First-principles data

Q: What does optB86b-vdW give for Y3SnC [Pm-3m]?
A: The density ρ is 5.76 g/cc, the ΔE vs. competing phases is -46 meV per atom and the DOS(EF) is 0.43 per eV per atom.